1. low-density amorphous InGaZnO4 (5.24 g/cm³), O atom (bonded to 2 In, 1 Ga and 1 Zn; 3.79 Å from the defect) at interstitial H (charge -1; as a hydroxyl; nearest metals Ga at 2.4 Å, Zn at 2.5 Å, Zn at 2.5 Å, In at 2.6 Å and In at 3.1 Å): r2SCAN meta-GGA (remark: such values missed their lab check; a learned potential made the glass; metals trap two of the electrons, and in HSE06 such forms are almost never as stable as charge +1; includes a lasting rearrangement of the glass) ¹⁷O C_Q 2.92 MHz, quadrupolar asymmetry parameter ηQ 0.62